Calculated properties

Hf2ZrTiO8 [P-42m] (-1% biaxial strain in the (001) plane) was studied in DFT (LDA), where its strain normal to the (001) plane equals 0.689 %.
In experiments on TiFe (CsCl type, Pm-3m) at ambient pressure, the band gap is 0 eV (a metal, no gap). CsCl-type TiFe (at p = 8 GPa) was studied in WC, where its calculated band gap equals 0.00 eV.
Within DFT-r2SCAN, rhombohedral ordered In₀.₈Al₀.₂P [R3m, No. 160] is found to have a mean electron effective mass of 0.11 electron masses.
Within HSE06@PBE, orthorhombic ordered AlSb₀.₇₅P₀.₂₅ [Amm2, No. 38] (ordered Imm2 structure) is found to have a calculated band gap of 0.96 eV.
triclinic In₃As₂Sb [P1, No. 1] (biaxial ε∥ = +2.25%, (010) plane) was studied in DFT-r2SCAN, where its volume equals 31.6 Å³ per atom.
As measured, CaF2 (Fm-3m) has a formation enthalpy of -1228 kJ/mol (fluorite, 298.15 K). Within PBE+D3, CaF2 [Fm-3m] is found to have a formation energy of -3.96 eV per atom.
trigonal Pd₄Au₃Ag₂Sn₃ [P-3m1, No. 164] (biaxial ε∥ = -1.2%, (11-20) plane) was studied in PET-OMat-S (machine-learned potential), where its energy relative to the unstrained cell equals 2.101 meV/atom and its mean in-plane stress, positive in tension equals -1.620 GPa.
orthorhombic AuAlTeSe [Pmm2, No. 25] (at p = 6 GPa) was studied in PBE+D3(BJ) (remark: doubtful), where its shortest distance from Te to its first shell of neighbours equals 2.704 Å.
rhombohedral La₂Ag₄ZnPb [R-3m, No. 166] (same cell size and shape as La₂Ag₄ZnGa) was studied in DFT (LDA), where its mean distance to the nearest neighbour equals 2.776 Å and its mean distance from the Pb site to its 2 nearest neighbours equals 2.939 Å.
Within PET-OMAD-S+D3(BJ) (machine-learned potential), monoclinic SeS₂ [C2, No. 5] (ordered, space group C2, 33% unlike pairs) (remark: doubtful: it relaxed to a cell whose proportions differ from the given one's by over 8%) is found to have a volume of 20.8 Å³ per atom.
BAl3As4 [Amm2] (+3% biaxial strain in the (100) plane) was studied in GLLB-SC, where its hole mass (harmonic mean over directions) equals 0.186 m_e.
Within DFT-PBEsol, Ag5FBr4 [I4/mmm] is found to have a lattice constant a of 9.130 Å, a lattice constant c of 5.425 Å, a density of 6.447 g/cm³, a mean distance to the nearest neighbour of 2.560 Å, a shortest distance from Br to its first shell of neighbours of 2.692 Å and a longest distance from Br to its first shell of neighbours of 2.841 Å.